B2CSe (R3m), sheet, 1 layer / r2SCAN+rVV10 (remark: doubtful) / ionization energy 4.30 eV
beta-Ge$_3$N$_4$ (0001), d$_{slab}$ = 6.2 Å / DFT (LDA) / ionization energy 6.54 eV
HfGeO$_4$ (100) (Cmmm, no. 65), d$_{slab}$ = 12.9 Å / DFT-PBEsol / ionization energy 7.86 eV
SnSiO4 (I41/amd), (110) surface, 7.0 Å film / DFT-PBE / ionization energy 7.85 eV
zincblende CdSe (110) (F$\bar{4}$3m, no. 216), d$_{slab}$ = 8.8 Å / DFT-r2SCAN / ionization energy 6.00 eV; vs expt.: CdSe (wurtzite, P63mc): ionisation energy = 6.62 eV ((110) face, photothreshold)
CaAlAs (11$\bar{2}$0) (P3m1, no. 156), d$_{slab}$ = 4.0 Å / DFT-PBEsol / ionization energy 3.80 eV
HfO$_2$, (100)-cut slab, around 9 angstroms thick, outermost hafnium swapped out for zirconium / DFT-PBE / ionization energy 4.96 eV
GeS$_2$ (P4$_2$/nmc, no. 137), 2D slab, 4-layer / DFT (LDA) / ionization energy 5.42 eV